Within HSE06 hybrid DFT, CsBi3O4I2 (Amm2, no. 38) is found to have an E_form of -1.14 eV atom⁻¹.

Within r2SCAN meta-GGA, yttrium aluminum nitride (YAlN2) (I-42d, no. 122) is found to have an E_form of -1.54 eV atom⁻¹.

Within r2SCAN meta-GGA, calcium lead bromide (CaPb2Br6) (Immm, no. 71) is found to have an E_form of -1.43 eV atom⁻¹.

the Mg-Rh-Bi compound MgRhBi (F-43m, no. 216) was studied in r2SCAN meta-GGA, where its E_form equals -0.34 eV atom⁻¹.